First-principles data

Within r2SCAN + SOC, Sr2PtTiO6 [P21/c] is found to have a magnitude of the valence-band spin splitting of 0.00 meV, a coefficient α of the SOC-induced valence-band spin splitting of 0.00 eV Å, a conduction-electron spin splitting of 0.00 meV and a spin-splitting parameter α of the conduction band of 0.00 eV Å.
Within r²SCAN, Au₅In₂Ga intermetallic [P1] is found to have an electronic DOS at the Fermi energy of 0.33 per eV per atom.
Within r²SCAN, InZrS₂ (indium zirconium sulfide) [P3̄m1] is found to have an In 5s PDOS per atom integrated over occupied states of 1.7, a centre of gravity of the occupied In 5s states with respect to the Fermi energy of -4.24 eV, an In 5p PDOS per atom integrated over occupied states of 1.2, a Zr 4d PDOS per atom integrated over occupied states of 2.8, a S 3p PDOS per atom integrated over occupied states of 4.6 and a centre of gravity of the occupied S 3p states with respect to the Fermi energy of -4.10 eV.
K₂S₆Sc₂Te [C2/m] was studied in r2SCAN+rVV10, where its second-order elastic constant C44 equals 19.6 GPa, its second-order elastic constant C55 equals 20.5 GPa, its second-order elastic constant C66 equals 36.7 GPa, its second-order elastic constant C15 equals -8.5 GPa, its second-order elastic constant C25 equals 8.5 GPa and its second-order elastic constant C35 equals -0.3 GPa.
AgZnGaSe₃ (silver zinc gallium selenide) [Cm] was studied in r2SCAN+rVV10, where its second-order elastic constant C44 equals 24.6 GPa, its second-order elastic constant C55 equals 22.8 GPa, its second-order elastic constant C66 equals 15.1 GPa, its second-order elastic constant C15 equals -2.1 GPa, its second-order elastic constant C25 equals -6.7 GPa and its second-order elastic constant C35 equals 7.6 GPa.
ScRhP (scandium rhodium phosphide) [Pnma] was studied in r²SCAN, where its interband ε2 at 0.5 eV equals 34, its interband ε2 at 0.75 eV equals 15, its interband ε2 at 1 eV equals 15, its interband ε2 at 1.25 eV equals 17, its interband ε2 at 1.5 eV equals 19 and its interband ε2 at 2 eV equals 17.
Within r2SCAN+rVV10, K₂OS₃U [Immm] is found to have an average Bader volume per K atom of 21.4 Å3, an average Bader volume per U atom of 16.3 Å3, an average Bader volume per O atom of 14.9 Å3 and an average Bader volume per S atom of 34.4 Å3.
Within r²SCAN, As₃GePd₄Sr₂ [P4̄m2] is found to have a Ge quadrupolar coupling magnitude of 55.4 MHz and a highest ν_NQR(Ge) of 9.23 MHz.